Simulation summary

Q: What does TASK on r2SCAN+rVV10 geometries give for 2H-MoSe2 (P63/mmc) substitutionally doped with fluorine to 6.7×10²⁰ cm⁻³ (2.08% of the selenium sites) (bulk layered crystal, periodic array of neutral dopants, at the undoped r2SCAN+rVV10 lattice, site symmetry m, no spin-orbit coupling) (remark: not checked against measurements; another form is close in energy, and other methods may prefer it)?
A: The F-projected weight of the conduction-band edge is 0.5 % and the CBM spin splitting (minority − majority) is -0.019 eV.